First-principles data

* Sr2HfZn [#63]: r2SCAN meta-GGA (remark: the magnetic order is undecided) net magnetic moment 0.07 μB/atom